First-principles data

- amorphous SiO2 surface with an F coverage of 4.1 nm⁻², ligand transfer F* + Al(C2H5)3 → C2H5* + AlF(C2H5)2, which hands C2H5 to a top Si atom (originally bonded to 3 O and 1 F), 1.45 nm² surface cell: ωB97M-V//r2SCAN+rVV10 with a CCSD(T) cluster correction (remark: not checked against measurements; one patch of a glass that a learned potential made; the surface is metastable, as it has a lower form) adsorption energy before reaction (negative if bound) -0.75 eV, reaction energy (from the separated reactants to the separated products) -0.78 eV, reaction energy (from the separated reactants to the adsorbed products, before desorption) -1.17 eV, desorption energy of the gaseous product 0.39 eV
- otherwise H-covered Si(001)-2×1 with rebonded SB steps, reaction C2H4(g) → C2H4* (addition to dangling bonds; one C atom bonds to each site) at the two atoms of the upper terrace's last dimer (bare Si and bare Si), 4.73 nm² cell: HSE06-D3(BJ)//r2SCAN+rVV10 (remark: not checked against measurements) adsorption energy before reaction (negative if bound) -0.52 eV, reaction energy (from the separated reactants to the product) -2.42 eV
- hydrogen-terminated germanium (110) with one Ge-H bond per top-layer atom, etch step Br2(g) → Br (on a further Ge) + Br (on the site's own Ge), with the surface's Ge-Ge and Ge-Ge parted, and Ge-H formed (the first reaction of Br2 near the Ge-Ge chain bond of (*Ge)(*GeH)2GeH), 1.36 nm² surface cell: r2SCAN+rVV10 (remark: not checked against measurements) adsorption energy before reaction (negative if bound) -0.37 eV, reaction energy (from the separated reactants to the product) -0.71 eV